compound	system	functional	remark	result
two-atom system of uncharged Ni and Au in free space	spin treatment: unrestricted, state: lowest found	scalar-relativistic Hartree-Fock	unlike r2SCAN's	net number of unpaired spins (1.4 Å apart) 3; net number of unpaired spins (1.5 Å apart) 3; net number of unpaired spins (1.6 Å apart) 3; net number of unpaired spins (1.8 Å apart) 3; net number of unpaired spins (2 Å apart) 3; net number of unpaired spins (2.2 Å apart) 3
two-atom system of uncharged V and Ta in free space	spin treatment: unrestricted, state: lowest found	scalar-relativistic r2SCAN	-	net number of unpaired spins (0.7 Å apart) 0.00; net number of unpaired spins (0.8 Å apart) 0.00; net number of unpaired spins (0.9 Å apart) 0.00; net number of unpaired spins (1 Å apart) 0.00; net number of unpaired spins (1.1 Å apart) 0.00; net number of unpaired spins (1.2 Å apart) 0.00
two-atom system of uncharged B and Ne in free space	spin treatment: unrestricted, state: lowest found	scalar-relativistic r2SCAN	-	net number of unpaired spins (0.05 Å apart) 3; net number of unpaired spins (0.07 Å apart) 1; net number of unpaired spins (0.1 Å apart) 1; net number of unpaired spins (0.125 Å apart) 1; net number of unpaired spins (0.15 Å apart) 3; net number of unpaired spins (0.2 Å apart) 3
two-atom system of uncharged Ag and Os in free space	spin treatment: unrestricted, state: lowest found	scalar-relativistic r2SCAN	spin-contaminated, so the true ground state's may differ	net number of unpaired spins (0.6 Å apart) 1
two-atom system of uncharged N and Cu in free space	spin treatment: unrestricted, state: lowest found	scalar-relativistic r2SCAN	-	net number of unpaired spins (0.125 Å apart) 0.00; net number of unpaired spins (0.15 Å apart) 0.00; net number of unpaired spins (0.2 Å apart) 0.00; net number of unpaired spins (0.25 Å apart) 0.00; net number of unpaired spins (0.3 Å apart) 0.00; net number of unpaired spins (0.35 Å apart) 0.00
two-atom system of uncharged Li and Os in free space	spin treatment: unrestricted, state: lowest found	scalar-relativistic r2SCAN	-	net number of unpaired spins (1.5 Å apart) 3; net number of unpaired spins (1.6 Å apart) 3; net number of unpaired spins (1.8 Å apart) 3; net number of unpaired spins (2 Å apart) 3
two-atom system of uncharged Br and La in free space	spin treatment: unrestricted, state: lowest found	scalar-relativistic LDA	unlike r2SCAN's	net number of unpaired spins (2.2 Å apart) 0.00; net number of unpaired spins (2.4 Å apart) 0.00
an isolated pair of neutral Ga and Os atoms	lowest electronic state found, spin-unrestricted	scalar-relativistic LDA	unlike r2SCAN's	net number of unpaired spins (1.4 Å apart) 1; net number of unpaired spins (1.5 Å apart) 1
an isolated pair of neutral Ir and Hg atoms	lowest electronic state found, spin-unrestricted	scalar-relativistic ωB97M-V	unlike r2SCAN's	net number of unpaired spins (2.2 Å apart) 1
two-atom system of uncharged Y and Ir in free space	spin treatment: unrestricted, state: lowest found	scalar-relativistic r2SCAN	spin-contaminated, so the true ground state's may differ	net number of unpaired spins (0.35 Å apart) 2; net number of unpaired spins (0.8 Å apart) 0.00
two-atom system of uncharged Ca and Zr in free space	spin treatment: unrestricted, state: lowest found	scalar-relativistic MP2	unlike r2SCAN's	net number of unpaired spins (0.6 Å apart) 0.00; net number of unpaired spins (0.8 Å apart) 0.00; net number of unpaired spins (1 Å apart) 2; net number of unpaired spins (1.8 Å apart) 0.00; net number of unpaired spins (2 Å apart) 0.00
two-atom system of uncharged Mn and Fe in free space	spin treatment: unrestricted, state: lowest found	scalar-relativistic LDA	unlike r2SCAN's	net number of unpaired spins (1.2 Å apart) 1; net number of unpaired spins (1.3 Å apart) 1; net number of unpaired spins (1.4 Å apart) 1; net number of unpaired spins (1.8 Å apart) 5; net number of unpaired spins (2 Å apart) 3
two-atom system of uncharged Ba and Ta in free space	spin treatment: unrestricted, state: lowest found	scalar-relativistic CCSD(T)	less sure, as one determinant describes the pair poorly; unlike r2SCAN's	net number of unpaired spins (2 Å apart) 1; net number of unpaired spins (2.2 Å apart) 1
two-atom system of uncharged P and Mn in free space	spin treatment: unrestricted, state: lowest found	scalar-relativistic r2SCAN	-	net number of unpaired spins (1.1 Å apart) 2; net number of unpaired spins (1.2 Å apart) 2; net number of unpaired spins (1.3 Å apart) 4; net number of unpaired spins (1.4 Å apart) 2; net number of unpaired spins (1.5 Å apart) 4; net number of unpaired spins (1.6 Å apart) 4
two-atom system of uncharged Ti and Y in free space	spin treatment: unrestricted, state: lowest found	scalar-relativistic LDA	unlike r2SCAN's	net number of unpaired spins (0.3 Å apart) 1; net number of unpaired spins (2 Å apart) 1; net number of unpaired spins (2.2 Å apart) 1
two-atom system of uncharged Kr and Cs in free space	spin treatment: unrestricted, state: lowest found	scalar-relativistic r2SCAN	-	net number of unpaired spins (1.3 Å apart) 3; net number of unpaired spins (1.4 Å apart) 1; net number of unpaired spins (1.6 Å apart) 1; net number of unpaired spins (1.8 Å apart) 1; net number of unpaired spins (2 Å apart) 1; net number of unpaired spins (2.2 Å apart) 1
two-atom system of uncharged Mg and V in free space	spin treatment: unrestricted, state: lowest found	scalar-relativistic Hartree-Fock	unlike r2SCAN's	net number of unpaired spins (0.5 Å apart) 3; net number of unpaired spins (0.6 Å apart) 3; net number of unpaired spins (0.7 Å apart) 3; net number of unpaired spins (0.9 Å apart) 5
an isolated pair of neutral Cl and Sc atoms	lowest electronic state found, spin-unrestricted	scalar-relativistic r2SCAN	spin-contaminated, so the true ground state's may differ	net number of unpaired spins (0.15 Å apart) 0.00; net number of unpaired spins (0.2 Å apart) 0.00; net number of unpaired spins (0.7 Å apart) 0.00; net number of unpaired spins (1.1 Å apart) 2
two-atom system of uncharged Te and Hg in free space	spin treatment: unrestricted, state: lowest found	scalar-relativistic LDA	unlike r2SCAN's	net number of unpaired spins (0.6 Å apart) 2; net number of unpaired spins (0.7 Å apart) 2; net number of unpaired spins (2.6 Å apart) 0.00
two-atom system of uncharged B and W in free space	spin treatment: unrestricted, state: lowest found	scalar-relativistic r2SCAN	-	net number of unpaired spins (0.15 Å apart) 1; net number of unpaired spins (0.2 Å apart) 1; net number of unpaired spins (0.25 Å apart) 1; net number of unpaired spins (0.3 Å apart) 1; net number of unpaired spins (0.35 Å apart) 1; net number of unpaired spins (0.4 Å apart) 1
an isolated pair of neutral Ge and Lu atoms	lowest electronic state found, spin-unrestricted	scalar-relativistic r2SCAN	-	net number of unpaired spins (0.35 Å apart) 3; net number of unpaired spins (0.4 Å apart) 1; net number of unpaired spins (0.45 Å apart) 1; net number of unpaired spins (0.5 Å apart) 1; net number of unpaired spins (0.6 Å apart) 3; net number of unpaired spins (0.7 Å apart) 3
an isolated pair of neutral Cu and Pt atoms	lowest electronic state found, spin-unrestricted	scalar-relativistic r2SCAN	-	net number of unpaired spins (0.8 Å apart) 1; net number of unpaired spins (0.9 Å apart) 1; net number of unpaired spins (1 Å apart) 1; net number of unpaired spins (1.1 Å apart) 1; net number of unpaired spins (1.2 Å apart) 1; net number of unpaired spins (1.3 Å apart) 1
two-atom system of uncharged Kr and Tc in free space	spin treatment: unrestricted, state: lowest found	scalar-relativistic r2SCAN	-	net number of unpaired spins (0.7 Å apart) 1; net number of unpaired spins (0.8 Å apart) 1; net number of unpaired spins (0.9 Å apart) 1; net number of unpaired spins (1 Å apart) 3; net number of unpaired spins (1.1 Å apart) 3; net number of unpaired spins (1.2 Å apart) 1
two-atom system of uncharged Ni and Pd in free space	spin treatment: unrestricted, state: lowest found	scalar-relativistic r2SCAN	-	net number of unpaired spins (0.3 Å apart) 0.00; net number of unpaired spins (0.35 Å apart) 0.00; net number of unpaired spins (0.4 Å apart) 0.00; net number of unpaired spins (0.45 Å apart) 0.00; net number of unpaired spins (0.6 Å apart) 0.00; net number of unpaired spins (0.7 Å apart) 0.00
pair of neutral W atoms in vacuum	spin treatment: unrestricted, state: lowest found	scalar-relativistic r2SCAN	spin-contaminated, so the true ground state's may differ	net number of unpaired spins (1.4 Å apart) 0.00; net number of unpaired spins (1.5 Å apart) 0.00; net number of unpaired spins (2 Å apart) 0.00
two-atom system of uncharged Ca and Fe in free space	spin treatment: unrestricted, state: lowest found	scalar-relativistic r2SCAN	-	net number of unpaired spins (1.1 Å apart) 0.00; net number of unpaired spins (1.2 Å apart) 0.00; net number of unpaired spins (1.3 Å apart) 0.00; net number of unpaired spins (1.4 Å apart) 2; net number of unpaired spins (1.5 Å apart) 2; net number of unpaired spins (1.6 Å apart) 2
an isolated pair of neutral S and Zr atoms	lowest electronic state found, spin-unrestricted	scalar-relativistic r2SCAN	-	net number of unpaired spins (0.5 Å apart) 0.00; net number of unpaired spins (0.6 Å apart) 0.00; net number of unpaired spins (0.7 Å apart) 0.00; net number of unpaired spins (0.8 Å apart) 0.00; net number of unpaired spins (0.9 Å apart) 0.00; net number of unpaired spins (1 Å apart) 2
two-atom system of uncharged Ti and Xe in free space	spin treatment: unrestricted, state: lowest found	scalar-relativistic ωB97M-V	unlike r2SCAN's	net number of unpaired spins (0.3 Å apart) 2; net number of unpaired spins (0.35 Å apart) 2; net number of unpaired spins (1.5 Å apart) 2; net number of unpaired spins (1.8 Å apart) 2; net number of unpaired spins (2 Å apart) 2; net number of unpaired spins (2.2 Å apart) 2
two-atom system of uncharged K and Re in free space	spin treatment: unrestricted, state: lowest found	scalar-relativistic r2SCAN	spin-contaminated, so the true ground state's may differ	net number of unpaired spins (1.5 Å apart) 0.00; net number of unpaired spins (1.6 Å apart) 0.00; net number of unpaired spins (1.8 Å apart) 0.00
two-atom system of uncharged Ar and Pb in free space	spin treatment: unrestricted, state: lowest found	scalar-relativistic r2SCAN	-	net number of unpaired spins (2.2 Å apart) 2; net number of unpaired spins (2.4 Å apart) 2; net number of unpaired spins (2.6 Å apart) 2; net number of unpaired spins (2.8 Å apart) 2; net number of unpaired spins (3 Å apart) 2
two-atom system of uncharged F and Pb in free space	spin treatment: unrestricted, state: lowest found	scalar-relativistic MP2	unlike r2SCAN's	net number of unpaired spins (0.35 Å apart) 3; net number of unpaired spins (0.9 Å apart) 1
two-atom system of uncharged H and Co in free space	spin treatment: unrestricted, state: lowest found	scalar-relativistic r2SCAN	-	net number of unpaired spins (1.2 Å apart) 2